Computed values

Formula & Space group & Case & Theory & Remark & net spin moment [μB per atom] & experimental value \\
\hline
CrTa$_4$NbSi$_6$ & P2/m, monoclinic & - & HSE06 & - & 0.24 & - \\
EuCu$_2$Si$_2$ & I4/mmm, tetragonal & 16 GPa & v2-sregTM & - & 1.32 & - \\
NaPuCO₅ & No. 194 & - & LDA+U & - & 0.38 & - \\
Sr$_2$CuWO$_6$ & C2/m, monoclinic & - & HSE06 & - & 0.10 & - \\
ε-Co & P4$_1$32, cubic & (110) plane strained biaxially by -4.5%, remaining dimensions unchanged & r²SCAN & - & 1.74 & unstrained Co (hcp, P63/mmc): saturation moment per atom 1.715 μB (0 K) \\
Y$_2$Co$_5$P$_2$ & P4/mmm, tetragonal & - & TM & - & 0.12 & - \\
CsFeI3 & P63/mmc & spins alternating (0001) planes & GGA-PBEsol & - & 0.00 & - \\
MoCrIr6 & P4/mmm & - & MS-PBEl & - & 0.25 & - \\
TiNiCo$_2$ & P4/mmm, tetragonal & 7.5 GPa & rMS-RPBEl & - & 0.45 & - \\
FeCo$_3$Pd$_3$ & Imm2, orthorhombic & 8 GPa & LDA & - & 1.26 & - \\
Mn$_4$Pt$_2$CuAg & C222, orthorhombic & biaxial ε$_∥$ = +3%, (001) plane & GGA-PBEsol & - & 0.02 & - \\
Ca$_2$NiN$_2$ & I4/mmm, tetragonal & shear strain of +1.2% between the [001] and [110] directions & GGA-PBEsol & doubtful: it relaxed to a cell whose proportions differ from the given one's by over 8% & 0.00 & - \\
Gd$_2$B$_3$C$_2$ & Cmmm, orthorhombic & +1.5% uniaxial deformation along [001], cell otherwise fixed & r2SCAN-L & - & 2.04 & - \\
Cr$_2$AuSe$_4$ & Fd$\bar{3}$m, cubic & - & r2SCAN+rVV10 & - & 0.77 & - \\
Ir$_2$CoPdSi$_2$ & P3m1, trigonal & biaxial ε$_∥$ = -2%, (0001) plane & GGA-PBEsol & - & 0.12 & - \\
SrV$_3$O$_8$ & P2$_1$/m, monoclinic & - & GGA-PBEsol & - & 0.08 & - \\